Hg2MgTe3 in Cmc21, (100) facet, film 20.6 angstroms in thickness; hybrid DFT (HSE06); calculated smallest direct gap: 1.504 eV